First-principles data

Calculations on the tetragonal TiZr3N4 (100) surface [I4/mmm] (slab thickness = 4.5 Å) with PET-OMat-S (machine-learned potential) yield a γ_surf of 1.17 J/m^2.
With r2SCAN, we obtain for a slab cut parallel to the (101) plane of CaBaAsF (approximately 8 Å thick, indexed in the unit cell of the ordered structure) an E_vac − E_CBM of 1.76 eV.
With HSE06, we obtain for CaPb3Ag4Bi4 [Cm] a D(E) averaged from about 0.4 eV below to about 0.4 eV above EF of 0.196 states/eV per atom.
With r2SCAN, we obtain for a neutral O vacancy (next to 2 Hf and 1 Ti) in TiHf2NbO8 [Cmmm] (24-atom cell) a mean outward relaxation of the nearest neighbours around the defect of -0.046 Å and a maximum atomic displacement in the host lattice of 0.099 Å.
With mTASK, we obtain for the trigonal Pd2LaSrAs2 (11-20) surface [P-3m1] (slab thickness = 6.5 Å) a D(E) averaged from about 0.2 eV below to about 0.2 eV above EF of 0.693 states/eV per atom.
Calculations on the neutral sulfur vacancy (next to 1 Cd, 2 Mg and 1 Zn) in monoclinic ZnCdMgS3 [Cm] (36-atom supercell, elemental reference states) with r2SCAN yield a formation enthalpy of 3.92 eV.
Calculations on the orthorhombic Ru2BaGe2 (100) surface [Fddd] (slab thickness = 11.0 Å) with MACE-MPA-0 (machine-learned potential) yield a γ_surf of 1.18 J/m^2.
Calculations on the (100) surface of UNCl [P4/nmm] (3.8 Å film) with HISS (remark: doubtful) yield a theoretical Eg of 3.63 eV.
Calculations on the neutral silicon vacancy (next to 3 Rh, 1 Si and 5 Y) in triclinic RhY3Si3 [P-1] (supercell size: 28 atoms) with r2SCAN yield a mean outward relaxation of the nearest neighbours around the defect of 0.043 Å and a maximum atomic displacement in the host lattice of 0.345 Å.
With PET-OMat-S+D3(BJ) (machine-learned potential), we obtain for monoclinic Ta2FeS6 [Cm] an incompressibility of 60 GPa.
Calculations on CsCl-type FeSi with EV93 yield a D(E) averaged from about 0.4 eV below to about 0.4 eV above EF of 0.503 states/eV per atom.
With LDA, we obtain for orthorhombic NiZr2Si3 [Fmmm] a D(E) averaged from about 0.4 eV below to about 0.4 eV above EF of 0.286 states/eV per atom.